Simulation summary

Task: estimate the WC result for L12 Cu3Al (Pm-3m, No. 221).
Answer: density of states within about 0.4 eV of the Fermi level 0.298 states/eV per atom

Q: What does HSE give for AlBiS2 (P2/c)?
A: The calculated band gap is 0.0 eV.

Q: What does DFT-LDA give for HfPdZn2 (F-43m, No. 216)?
A: The lowest optical phonon at the zone centre (negative if imaginary) is 131.1 cm⁻¹.

Q: What does r²SCAN give for TiIn (Pmma, No. 51)?
A: The volume is 19 Å³/atom.